{"compound": "Ag2AuTlTiS4", "space_group": "P-42m", "method": "r2SCAN+SOC", "remark": "doubtful: it includes the strain energy of another functional's geometry", "energy of mixing from Ag3TlTiS4 and Au3TlTiS4 in the P-43m structure [meV/atom]": -0.395}